Simulation summary

According to rev-vdW-DF2//r2SCAN+rVV10, O3 on the fluorinated (111) surface of bixbyite In2O3 carrying 3.4 bridging F atoms per nm² (molecular adsorption, coverage 0.56 nm⁻²) (remark: not checked against measurements) has an electronic adsorption energy ΔE_ads, exothermic negative of -0.63 eV.
At the transition-state theory on r2SCAN+rVV10 level, tetrakis(tert-butoxo)hafnium adsorbed on a full inhibitor layer of (dimethylamino)trimethylsilane (bound by SiMe3(NMe2) + H* → SiC3H9* + C2H7N; 2.8 per nm²) on amorphous SiO2 with 4.1 OH per nm² (1.45 nm² cell, gas at 10 Pa) (remark: not checked against measurements; one patch of a glass that a learned potential made; the slab has a lower form; with estimated vibrations) shows a log10 of the equilibrium fractional coverage by the intact molecule at 250 °C, ignoring reactions of -10.0.
At the harmonic transition-state theory on optB88-vdW//rev-vdW-DF2 level, HCl* → Cl* + H* on Si-terminated Mo3Si(110) (remark: the same calculation in rev-vdW-DF2 missed its lab check on barriers; the saddle is mainly another motion than the bond's breaking) shows a log10(k1/s⁻¹), forward step, T = 200 °C of 12.8, a log10(k1/s⁻¹), forward step, T = 300 °C of 12.8, a log10(k1/s⁻¹), forward step, T = 400 °C of 12.9, a lg(k_rev/s⁻¹) at 300 °C, site-normalised, unit coverages of 6.8 and a log10 of the reaction probability per incident gas molecule at 300 °C of 0.0.
At the ωB97M-V//PBE0-D3(BJ) level, the gas-phase reaction GeCl3(NHiPr) → GeCl3 + NHiPr (remark: not checked against measurements) shows a bond dissociation enthalpy at 298 K of 327.1 kJ/mol, a ΔG_rxn at 298 K and 1 bar of 270 kJ/mol, a ΔG_rxn at 500 K and 1 bar of 229 kJ/mol and a ΔG_rxn at 700 K and 1 bar of 188 kJ/mol.
At the BEEF-vdW on rev-vdW-DF2 geometries level, an ordered monolayer of the phosphonic acid C6H6F9O3P (R-PO(OH)2 → RPO3H* + ½ H2, R = 1H,1H,2H,2H-perfluorohexyl) on (110) face of bare tungsten (2.83 molecules per square nanometre, with 1 in the computational cell) (remark: not checked against measurements) shows a SAM formation energy per molecule vs the unfunctionalized surface and gas-phase precursor (negative if exothermic) of -2.50 eV and a surface work function prior to functionalisation of 5.07 eV.
According to DFT (LDA), a parallel bilayer of Bi2Se3 on InSe sliding from AbbA BcAbC to AbbA CaBcA stacking (stacking order: bottom → top, anions: uppercase, in-plane lattices: strained to match) (remark: not checked against measurements) has a peak interlayer shear stress (out of AbbA CaBcA stacking) of 430 MPa.
According to r2SCAN+rVV10, the reaction SiH3* → SiH2* + H* (decomposition of an adsorbed fragment; the group's H moves to a surface Si atom that is three or more bonds from its site, and its Si atom bonds to a surface Ge atom that is two bonds from its site) at the two atoms of one dimer (Si-SiH3 and Si-H) on otherwise clean Si0.5Ge0.5(001)-2×1, strained to the lattice of Si (−2.0%) (2.36 nm² cell) (remark: a state with two lone dangling bonds may have a lower, spin-polarized form; one random arrangement of the alloy; the reference surface relaxed to a lower form) has a ΔZPE of reaction of 0.01 eV.
According to HSE06 on r2SCAN+rVV10 geometries, TiO2 in its anatase form (film orientation: (100), biaxial strain: +3%, space group: Imma, No. 74) (remark: not checked against measurements) has a computed bandgap energy of 3.75 eV.
According to DFT (r2SCAN), an O atom (bonded to 2 In and 1 Ga; to 3 In and 1 Ga without the defect; 2.29 Å from the defect) at an O vacancy holding one H (charge +1; as H on metal; the missing O was bonded to 3 In; nearest metals In at 2.0 Å, In at 2.2 Å, In at 2.5 Å, Ga at 3.4 Å and In at 3.4 Å) in amorphous indium-gallium oxide (1:1 In:Ga) (remark: such values missed their lab check; a learned potential made the glass) has a ¹⁷O quadrupolar coupling constant C_Q of 4.08 MHz and a quadrupole asymmetry parameter η of 0.37.
At the ωB97M-V//ωB97X-D3(BJ) level, the gas-phase DEA reaction SbOCl2 + e⁻ → SbCl2 + O⁻ (remark: not checked against measurements) shows a thermodynamic threshold (T = 0 K) of 1.47 eV.
According to rev-vdW-DF2//r2SCAN+rVV10, the reaction Al(CH3)3(g) + H* → Al(CH3)2* + CH4(g) (exchange with a surface group; the two bonds swap partners) at a surface C atom at a step's edge on bilayer-stepped 4H-SiC(0001):H surface (lateral cell area of 2.62 nm²) (remark: not checked against measurements) has an adsorption energy before reaction (negative if bound) of -0.46 eV, an overall reaction energy, from separated reactants to separated products of -0.61 eV, a reaction energy ΔE, separated reactants → adsorbed products (before desorption) of -0.73 eV and an energy cost of desorbing the gaseous product from the surface of 0.12 eV.
At the r2SCAN ΔSCF on r2SCAN+rVV10 geometries level, an S atom (bonded to 2 O, and to Ni of the surface) of intact adsorbed SO2 on pristine NiAl(110) (surface coverage 1.08 nm⁻²) (remark: its lab check passed, but had no case like this) shows a BE(S 2p3/2) relative to the Fermi edge with single-line experimental calibration of 164.52 eV.
At the transition-state theory on r2SCAN+rVV10 level, one CO molecule in hydrogen-free silicon oxycarbide glass with 9 atomic percent carbon (simulated as Si42C10O64) (diffusion bottleneck of a single cell, ring with 10 Si, 1 C and 9 O, center 2.35 Å from the nearest atom of the guest-free host, shortest contact d(C–O) = 2.55 Å) (remark: not checked against measurements; the glass is a bond-switching model; for the intact gas, which may also react with the glass; uncertain by an order of magnitude or more; a real film may be far more permeable) shows a log₁₀ gas permeability in mol·m/(m²·s·Pa), that cell, dilute limit, 25 °C of -24.4, a log₁₀ gas permeability in mol·m/(m²·s·Pa), that cell, dilute limit, 200 °C of -21.1, a log₁₀ gas permeability in mol·m/(m²·s·Pa), that cell, dilute limit, 400 °C of -19.3 and a log₁₀ gas permeability in mol·m/(m²·s·Pa), that cell, dilute limit, 900 °C of -17.4.
At the harmonic transition-state theory on RPBE//rev-vdW-DF2 level, the reaction Ti(NH2)(HF)F2* → Ti(NH2)F2* + HF* on N/Ti-terminated TiN(100) (remark: freeing the products takes more than this barrier; a reactant or product has no intact minimum) shows a log10(k1/s⁻¹), forward step, T = 200 °C of 12.7, a log10(k1/s⁻¹), forward step, T = 300 °C of 12.7 and a log10(k1/s⁻¹), forward step, T = 400 °C of 12.8.
According to RPBE on rescaled r2SCAN geometries, a suspended (100)-oriented film, 0.68 nm in thickness, of Mo3Al (Pm-3n, No. 223) (5-atomic-layer slab, Al/Mo termination on both surfaces, T = 300 K, transport along the higher-conductivity in-plane <100> direction) (remark: not checked against measurements; functionals differ widely on its moments) has a ballistic conductance per unit width at E − EF = -0.2 eV of 8.42 G₀/nm, a ballistic conductance per unit width at E − EF = -0.1 eV of 7.71 G₀/nm, a ballistic conductance per unit width at E − EF = +0.1 eV of 7.70 G₀/nm and a ballistic conductance per unit width at E − EF = +0.2 eV of 7.87 G₀/nm.
At the HSE06-D3(BJ)//r2SCAN+rVV10 with a ωB97M-V cluster correction level, the etch step (*Ge)2(*GeH)GeH + HF(g) + NH3(g) → (*Ge)2(*GeH)GeF + H2(g) + NH3(g) (HF replacing H, with NH3 as the proton's relay) on Ge(100)-(2×1), with one H on each dimer atom (1.28 nm² cell) (remark: not checked against measurements) shows a simultaneous adsorption energy of both reactant molecules (below zero when bound) of -0.89 eV, an energy of the separated products relative to the separated reactants of -0.29 eV, an energy of the adsorbed products relative to the separated reactants of -0.77 eV and a product desorption energy (total for both gas molecules) of 0.49 eV.
According to r2SCAN ΔSCF on r2SCAN+rVV10 geometries, a Ru atom (bonded to 4 O) of intact adsorbed RuO4 on (0001) face of ruthenium with 25% of its hcp hollows filled by oxygen in a 2×2 superstructure (surface coverage 0.99 nm⁻²) (remark: its lab check passed, but had no case like this; partly dissociated, with a bond stretched by over 18%; at best metastable, as a reacted form is lower; less sure for a transition metal in a compound) has a BE(Ru 3d5/2) relative to the Fermi edge with single-line experimental calibration of 281.41 eV, a Ru 3d5/2 BE shift from the substrate signal of 1.42 eV, an initial-state contribution to the Ru 3d5/2 core-level shift relative to the substrate peak of 1.06 eV and a screening component of the substrate-referenced ruthenium 3d5/2 binding-energy shift of 0.36 eV.
At the HSE06 on r2SCAN geometries level, a Zn atom (bonded to 4 O; 3.46 Å from the defect) at an O vacancy (charge +2; the missing O was bonded to 1 In and 2 Ga; nearest metals Ga at 1.9 Å, Ga at 2.0 Å, In at 2.6 Å, In at 3.0 Å and Zn at 3.5 Å) in InGaZnO4 (amorphous, low density, 5.24 g/cm³) (remark: such values missed their lab check; a learned potential made the glass) shows a ⁶⁷Zn quadrupole coupling constant (C_Q) of -44.4 MHz.
According to ωB97M(2)//PBE0-D3(BJ), the gas-phase reaction ZnClBr → ZnBr + Cl has a bond dissociation enthalpy at 298 K of 425.9 kJ/mol.
At the r2SCAN+rVV10//rev-vdW-DF2 level, (CH3)2NNH2(a) → CH3N(CH2)NH2(a) + H(a) on the Mo(110) facet (remark: the same calculation in rev-vdW-DF2 missed its lab check) shows a barrier height from the adsorbed reactant to the transition state of 0.52 eV and an ETS − E(gas-phase reactant) of -1.46 eV.
According to DD-r2SCAN, N-site F (F_N) in GaN (gallium mononitride) (spin-polarized, total moment 1 μB at charge state +1 and 0 μB at charge state 0) (remark: one charge is never the lowest (negative U)) has an E(+1/0) - E_VBM of 2.75 eV and an E_CBM - E(+1/0) of 0.94 eV.
According to r2SCAN+rVV10, anatase-phase TiO2 with 2 Gd substituted for Ti and 1 O atom removed in a cell of 16 formula units (stress-free P1 structure, lowest-energy arrangement identified, parent anatase axes, a ≤ b) (remark: not checked against measurements; the anatase cell is probably only metastable) has a lattice parameter a of 3.780 Å, a unit-cell dimension b of 3.813 Å, a unit-cell dimension c of 10.064 Å, a formula-unit volume of 36.26 Å³ and a greatest deviation of any interaxial angle from 90° of 0.4 °.
According to PBEsol on rescaled r2SCAN geometries, the V_Al–B complex in TiAl3 (titanium trialuminide) (I4/mmm, No. 139) (lowest-energy Al site) (remark: not checked against measurements) has a common logarithm of the vacancy content per matrix atom that puts half of the B in B–vacancy complexes at 100 °C of -27.0, a common logarithm of the vacancy content per matrix atom that puts half of the B in B–vacancy complexes at 400 °C of -15.5 and a common logarithm of the vacancy content per matrix atom that puts half of the B in B–vacancy complexes at 800 °C of -10.2.
At the ωB97X-D3(BJ) level, gaseous Pt(MeCp) (name: (methylcyclopentadienyl)platinum) shows a net atomic charge of platinum in the Hirshfeld scheme of 0.06 e, a Hirshfeld charge on the MeCp ligand of -0.06 e, a Hirshfeld spin population ρ_spin(Pt) of 0.37 and a Hirshfeld spin population (Nα − Nβ) of the CpMe moiety of 0.63.
According to hybrid DFT (HSE06), V_O near the interface of SiO2 and Si3N4, with SiO2 on top (layer: amorphous SiO2, distance from interface 2: 2.6 Å, bonded atoms: 2 Si) (remark: one site in one model; a metastable level; not converged with the cell's size; this method missed its lab check) has an ε(+2/+1) − E_VBM, a-Si3N4 of 1.29 eV, a thermodynamic transition level (+2/+1), energy below the conduction band minimum of amorphous Si3N4 of 3.15 eV, an ε(+2/+1) − E_VBM, a-SiO2 of 3.63 eV and a thermodynamic transition level (+2/+1), energy below the conduction band minimum of amorphous SiO2 of 3.84 eV.
According to TASK, rock-salt columbium carbide (Fm-3m, No. 225) (remark: not checked against measurements) has a total Fermi surface area, summed over both spins of 42.7 Å⁻², a Fermi velocity averaged over the Fermi surface of 9.07 ×10⁵ m/s and a density of states at the Fermi level of 0.332 states/(eV atom).
At the DD-r2SCAN level, Hf-site Co (Co_Hf) in monoclinic hafnium(IV) oxide (P21/c, No. 14) (spin-polarized, total moment 4 μB at charge state -1 and 3 μB at charge state -2) (remark: the host also self-traps holes; such values missed their lab check) shows a vertical luminescence energy for valence-band hole capture, initial defect charge -2 of 1.55 eV and an optical ionization energy (vertical) for hole detrapping from charge -1 of 3.59 eV.
According to ωB97X-D3(BJ), gaseous SiEt⁺ (singlet, cation of: ethylsilicon) has a r(Si-C) (center to ligand) of 1.814 Å.
At the DFT-PBEsol level, substitutional Cl at the Ru site of the Σ5 (210)[001] symmetric tilt grain boundary in CsCl-type RuAl (one solute atom per 1.19 nm²) (remark: not checked against measurements) shows a Rice-Wang change in cleavage work per impurity atom (negative when embrittling), impurity at its minimum-energy site on either cleaved surface of -2.95 eV.
According to HSE06 on r2SCAN+rVV10 geometries, antiparallel bilayer HfS2 with AbC AcB stacking (under -4% biaxial strain, stacking listed bottom to top, anions in uppercase) (remark: not checked against measurements) has a zone-center VBM energy with the top-side vacuum level set to zero of -6.561 eV, a VBM weight on layer 1 from the bottom of 78 %, a VBM weight on layer 2 from the bottom of 22 %, an EC(M) − E_vac,top of -5.156 eV, a CBM weight on layer 1 from the bottom of 1 % and a CBM weight on layer 2 from the bottom of 99 %.
According to PBE0-D3(BJ)//ωB97X-D3(BJ), gaseous SnCl3(OAc) (name: (acetato)trichlorotin) (remark: not checked against measurements) has a first vertical ionization energy of 10.99 eV, an adiabatic IP (cation undergoes rearrangement) of 10.08 eV, a VEA of 0.92 eV, an electron affinity (adiabatic) of 2.29 eV and a vertical photodetachment energy of the anion of 3.65 eV.
At the DFT (r2SCAN) level, Ga-site Mg at the 90° As-core Shockley partial in GaAs (gallium monoarsenide) (F-43m, No. 216) (Burgers vector 1/6⟨112⟩, line along ⟨110⟩, glide plane (111), core structure: glide set, with the double-period reconstruction, one defect per 16.0 Å of line) (remark: this method missed its lab check in Si; includes the potential of a charged line, which depends on the cell) shows a dislocation binding energy of the defect with charge -1, positive if attractive of 0.74 eV.